Crystal; Method; Remark; Result
the reaction Ti(C6H6)(NH3)* → Ti(NH3)* + C6H6* on N/Ti-terminated TiN(100); rev-vdW-DF2; -; "dTS(Ti-C), breaking bond 3.09 Å; imaginary frequency of the transition state (magnitude, rigid slab) 76 cm⁻¹; total net Bader charge of the adsorbed species in the TS geometry 0.42 e; ZPE correction to the forward barrier -0.01 eV"
Ti(CH2)Cl3* → TiCl3* + CH2* on the Al-terminated γ-TiAl (110) surface; rev-vdW-DF2; the saddle has no imaginary mode on a rigid slab; "dTS(Ti-C), breaking bond 3.92 Å; total net Bader charge of the adsorbed species in the TS geometry -2.43 e; ZPE correction to the forward barrier 0.01 eV"
reaction of adsorbed Ti(CH3CH(CH2)CH3)(CH3)Cl2 with adsorbed H to give adsorbed Ti(CH3)Cl2 and CH3CH(CH3)CH3 on Al-terminated Al3Ti(110); rev-vdW-DF2; -; "dTS(Ti-C), breaking bond 2.33 Å; length of the forming C-H bond in the transition state 1.63 Å; imaginary frequency of the transition state (magnitude, rigid slab) 559 cm⁻¹; total net Bader charge of the adsorbed species in the TS geometry -1.72 e; ZPE correction to the forward barrier -0.01 eV"
reaction TiCpCl* → TiCl* + (Cp)* on Si-terminated C49-TiSi2(021) (axes a < c < b); rev-vdW-DF2; "the barrier may be far too high, as the path may not begin at the reactant's lowest pose; DFT didn't follow the whole path"; "dTS(Ti-C), breaking bond 3.35 Å; imaginary frequency of the transition state (magnitude, rigid slab) 24 cm⁻¹; total net Bader charge of the adsorbed species in the TS geometry 0.31 e; ZPE correction to the forward barrier -0.08 eV"